HSE06 predicts that the (001) Ag8Al surface (I4/mmm) (6.1 Å thick film) has a calculated E_gap of 0.0 eV.

HSE06+D3 predicts that BiInSb2Se6 (Cm) has a calculated E_gap of 1.1 eV.

HSE06 predicts that CsRhSeS (R3m) has a calculated E_gap of 2.0 eV.

PBEsol gives the (11-20) SrAg2Zn surface (R3m) (9.1 Å thick film) a calculated E_gap of 0.0 eV.